Calculated properties

## gas-phase reaction between PtCl2(CO)2 and CH3 yielding PtCl(CO)2 and CH3Cl by abstraction
transition-state theory with Eckart tunneling on PBE0-D3(BJ)//ωB97X-D3(BJ) results
remark: not checked against measurements; strong spin-orbit coupling is left out
log10 of the high-pressure-limit rate constant (cm³ molecule⁻¹ s⁻¹) at 100 °C: -18.2
log10 of the high-pressure-limit rate constant (cm³ molecule⁻¹ s⁻¹) at 200 °C: -16.9
log10 of the high-pressure-limit rate constant (cm³ molecule⁻¹ s⁻¹) at 300 °C: -16.0
log10 of the high-pressure-limit rate constant (cm³ molecule⁻¹ s⁻¹) at 400 °C: -15.4

## gas-phase reaction Si(OCH3)3(CH2CH2CH3) + B(OH)(OSiH3)2 → Si(OCH3)2(CH2CH2CH3)(OB(OSiH3)2) + CH3OH, second reactant: a molecular model of boron's hydroxyl; surface modeled: silica
transition-state theory with Eckart tunneling on r2SCAN-D4//ωB97X-D3(BJ) results
remark: not checked against measurements
log10 of the high-pressure-limit rate constant (cm³ molecule⁻¹ s⁻¹) at 100 °C: -27.8
log10 of the high-pressure-limit rate constant (cm³ molecule⁻¹ s⁻¹) at 200 °C: -25.5
log10 of the high-pressure-limit rate constant (cm³ molecule⁻¹ s⁻¹) at 300 °C: -24.0
log10 of the high-pressure-limit rate constant (cm³ molecule⁻¹ s⁻¹) at 400 °C: -22.9